Computed values

crystal; space group; case; theory; result
trigonal Pt4TeSe4; P-3m1; spin-orbit: if heavy; the bands' velocities (r2SCAN, with PBEsol's spin-orbit correction); plasma energy in r2SCAN, with any correction for spin-orbit coupling 3.83 eV
Ba2Mg3CdAs4; P-4m2; carriers: both; HSE06 with spin-orbit coupling where it matters, over all directions; mean electron mass 0.40 electron masses
rhombohedral ScRu4Si3; R-3m; spin-orbit: if heavy; phonons alone in r2SCAN, at 300 K; "phonon-limited resistivity at 300 K 10.40 μΩ cm; mean free path of electrons at 300 K in r2SCAN, with any correction for spin-orbit coupling 20.1 nm"
tetragonal AgHg2AlTe4; I-42m; -; r2SCAN+rVV10; volume 32 Å³ per atom
orthorhombic BaSn4(010) surface; Cmcm; -; r2SCAN meta-GGA; surface energy 0.3 J/m²
Ruddlesden-Popper Ba2ZrO4; -; -; r2SCAN+rVV10; net moment 0.0 μB per atom
trigonal Pt2SnO6; P-31m; -; r2SCAN meta-GGA; bulk modulus 212 GPa
orthorhombic YTaNb2O6; C2221; -; r2SCAN meta-GGA; calculated band gap 1.7 eV